{"formula": "In4SbAs3", "sg": "P-43m, #215", "xc": "r2SCAN+rVV10", "E_f [eV per atom]": -0.30}
{"formula": "Cu2Mg2Sr2BaP4", "sg": "P-3m1, #164", "case": "(10-13) surface", "xc": "r2SCAN", "IP [eV]": 3.09}
{"formula": "Ni2CoSc2Si", "sg": "Cmcm, #63", "case": "(112) surface", "xc": "RPBE", "adsorption energy of intact N2 (RPBE) [eV]": -0.65}
{"formula": "Ir2Ru2TiHf2Lu", "sg": "R-3m, #166", "xc": "r2SCAN", "volume per atom [Å3/atom]": 16.9}
{"formula": "V4Ti2O13", "sg": "C2/m, #12", "xc": "r2SCAN", "ρ [g/cc]": 3.78, "signed distance to the hull of all other phases (positive above) [meV per atom]": 18, "E_coh per atom [eV per atom]": 6.21}
{"formula": "GaClF2", "sg": "P-1, #2", "case": "(001) surface", "xc": "HSE06, as a correction to r2SCAN+rVV10", "ionization energy (HSE06) [eV]": 8.84, "electron affinity χ of the lowest-energy surface calculated with HSE06 [eV]": 4.21}
{"formula": "Ga12La5SrBa2", "sg": "R-3m, #166", "xc": "r2SCAN+rVV10, with faces that a learned potential relaxed and DFT didn't", "5 nm particle formation energy from slabs optimized with a machine learning potential rather than DFT [eV per atom]": -0.521}
{"formula": "Sr3IrO6", "sg": "P21/c", "xc": "r2SCAN+rVV10, with faces that a learned potential relaxed and DFT didn't", "5 nm particle formation energy from slabs optimized with a machine learning potential rather than DFT [eV per atom]": -2.212}